Calculated properties

We ran HSE06 on H interstitial at the graded Si(111)/SiO2 interface (1.95 × 10¹⁴ atoms per square centimeter) (remark: another sort of site lies lower; energies inside the oxide are probably several eV too high; an idealized interface; this method failed its lab check) and found that its energy relative to the main interface site (as an interstitial, in the interior of Si) is 0.16 eV, its energy relative to the main interface site (as an interstitial, in the interface) is 0.00 eV, its energy relative to the main interface site (in place of O, in the interface) is -0.84 eV and its energy relative to the main interface site (as an interstitial, in the interior of SiO2) is 0.64 eV.

When B in place of Ge at the interface of PdGe(001) on Ge(111) (1.2×10¹⁴ per cm²) is calculated with HSE06 (remark: an idealized interface; the same calculation in r2SCAN failed its lab check), the energy relative to the main interface site (in place of Ge, in the interior of Ge) is 0.54 eV, the energy relative to the main interface site (in place of Ge, in the third atomic layer of Ge) is 0.16 eV, the energy relative to the main interface site (in place of Ge, in the second atomic layer of Ge) is 0.03 eV, the energy relative to the main interface site (in place of Ge, in the first atomic layer of Ge) is 0.00 eV and the energy relative to the main interface site (in place of Ge, in the interior of PdGe) is 1.21 eV.

When ZrSi2(010)/Si(001) interface with Ge substituted for Si (1.69 × 10¹⁴ atoms per square centimeter) is calculated with r2SCAN (remark: the contact is strongly strained; an idealized interface; this method failed its lab check), the energy relative to the main interface site (in place of Si, in the interior of Si) is 0.04 eV, the energy relative to the main interface site (in place of Si, in the seventh atomic layer of Si) is 0.04 eV, the energy relative to the main interface site (in place of Si, in the third atomic layer of Si) is 0.05 eV, the energy relative to the main interface site (in place of Si, in the second atomic layer of Si) is 0.08 eV, the energy relative to the main interface site (in place of Si, in the first atomic layer of Si) is 0.18 eV and the energy relative to the main interface site (in place of Si, in the second atomic layer of ZrSi2) is 0.00 eV.

When F as an interstitial at the interface of C49-TiSi2(131) on Si(111) (1.3×10¹⁴ per cm²) is calculated with HSE06 (remark: another sort of site lies lower; a lone dopant may differ; an idealized interface; the same calculation in r2SCAN failed its lab check), the energy relative to the main interface site (as an interstitial, in the interior of Si) is 1.58 eV, the energy relative to the main interface site (as an interstitial, in the interface) is 0.00 eV, the energy relative to the main interface site (in place of Si, in the interface) is 0.11 eV and the energy relative to the main interface site (as an interstitial, in the interior of C49-TiSi2) is 3.93 eV.

When La replacing Si at the interface between Si(001) and SiO2, model with interface roughness (1.69 × 10¹⁴ atoms per square centimeter) is calculated with r2SCAN (remark: energies inside the insulator are largely the cost of charging the slab; a lone dopant may differ; an idealized interface; this method failed its lab check), the energy relative to the main interface site (in place of Si, in the interior of Si) is 2.84 eV, the energy relative to the main interface site (in place of Si, in the sixth atomic layer of Si) is 2.84 eV, the energy relative to the main interface site (in place of Si, in the third atomic layer of Si) is 2.45 eV, the energy relative to the main interface site (in place of Si, in the interface) is 0.60 eV, the energy relative to the main interface site (in place of Si, in the first atomic layer of Si) is 0.00 eV and the energy relative to the main interface site (in place of Si, in the interior of SiO2) is 3.80 eV.

We ran r2SCAN on In in place of Ga at the interface of Pt(311) on GaN(10-10) (2.02×10¹⁴ per cm²) (remark: an idealized interface; this method failed its lab check on Si and Ge) and found that its energy relative to the main interface site (in place of Ga, in the interior of GaN) is 0.80 eV, its energy relative to the main interface site (in place of Ga, in the sixth atomic layer of GaN) is 0.78 eV, its energy relative to the main interface site (in place of Ga, in the third atomic layer of GaN) is 0.66 eV, its energy relative to the main interface site (in place of Ga, in the second atomic layer of GaN) is 0.48 eV and its energy relative to the main interface site (in place of Ga, in the first atomic layer of GaN) is 0.00 eV.

When S in place of Si at the interface of WSi2(110) on Si(001) (1.12×10¹⁴ per cm²) is calculated with r2SCAN (remark: an idealized interface; this method failed its lab check), the energy relative to the main interface site (in place of Si, in the interior of Si) is 2.28 eV, the energy relative to the main interface site (in place of Si, in the seventh atomic layer of Si) is 2.06 eV, the energy relative to the main interface site (in place of Si, in the third atomic layer of Si) is 0.66 eV, the energy relative to the main interface site (in place of Si, in the second atomic layer of Si) is 0.51 eV, the energy relative to the main interface site (in place of Si, in the first atomic layer of Si) is 0.13 eV and the energy relative to the main interface site (in place of Si, in the first atomic layer of WSi2) is 0.00 eV.

We ran HSE06 on Ga in place of Ge or Si at the interface of Si0.75Ge0.25 on Si(001) (1.69×10¹⁴ per cm²) (remark: the alloy is an ordered stand-in) and found that its energy relative to the main interface site (in place of Si, in the interior of Si) is 0.17 eV, its energy relative to the main interface site (in place of Si, in the first atomic layer of Si0.75Ge0.25) is 0.04 eV, its energy relative to the main interface site (in place of Si, in the second atomic layer of Si0.75Ge0.25) is 0.00 eV and its energy relative to the main interface site (in place of Si, in the interior of Si0.75Ge0.25) is -0.04 eV.

When Pt substituting for Ni at the NiSi(100)/Si(111) interface (1.3 × 10¹⁴ atoms per square centimeter) is calculated with HSE06 (remark: the contact is strongly strained; an idealized interface; the same calculation in r2SCAN failed its lab check), the energy relative to the main interface site (in place of Ni, in the first atomic layer of NiSi) is 0.00 eV and the energy relative to the main interface site (in place of Ni, in the interior of NiSi) is 0.62 eV.

When NiSi(101)/Si(111) interface with In substituted for Si (1.95 × 10¹⁴ atoms per square centimeter) is calculated with HSE06 (remark: an idealized interface; the same calculation in r2SCAN failed its lab check), the energy relative to the main interface site (in place of Si, in the interior of Si) is 1.60 eV, the energy relative to the main interface site (in place of Si, in the third atomic layer of Si) is 1.26 eV, the energy relative to the main interface site (in place of Si, in the first atomic layer of NiSi) is 0.00 eV and the energy relative to the main interface site (in place of Si, in the interior of NiSi) is 1.01 eV.

When S in place of Si at the interface of TiSi(010) on Si(110) (1.59×10¹⁴ per cm²) is calculated with r2SCAN (remark: the contact is strongly strained; an idealized interface; this method failed its lab check), the energy relative to the main interface site (in place of Si, in the interior of Si) is 2.40 eV, the energy relative to the main interface site (as an interstitial, in the interior of Si) is 2.32 eV, the energy relative to the main interface site (in place of Si, in the fifth atomic layer of Si) is 2.33 eV, the energy relative to the main interface site (in place of Si, in the third atomic layer of Si) is 1.77 eV, the energy relative to the main interface site (in place of Si, in the first atomic layer of Si) is 0.00 eV and the energy relative to the main interface site (in place of Si, in the second atomic layer of TiSi) is 0.40 eV.

We ran HSE06 on H interstitial at the Pt(001)/GaN(0001) interface (1.42 × 10¹⁴ atoms per square centimeter) (remark: a lone dopant may differ; an idealized interface; the same calculation in r2SCAN failed its lab check on Si and Ge) and found that its energy relative to the main interface site (as an interstitial, in the interior of GaN) is 2.47 eV, its energy relative to the main interface site (as an interstitial, in the interface) is 0.00 eV and its energy relative to the main interface site (as an interstitial, in the interior of Pt) is 0.68 eV.